Calculated properties

r²SCAN+rVV10 predicts that a surface Si atom (bonded to 3 Si, and to Si of the adsorbate; 0.3 Å below the adsorbate-free surface's top heavy atom) beside reacted SiH2Cl2 (split into ClH2Si (on Si) and Cl (on Si)) on clean Si(100)-p(2×2) surface with asymmetric dimers (coverage 0.85 per nm²) (remark: other products may be lower) has a shortest bond length Si-Si of 2.36 Å, a longest bond length Si-Si of 2.41 Å and a bond length Si-Si (to the adsorbate) of 2.33 Å.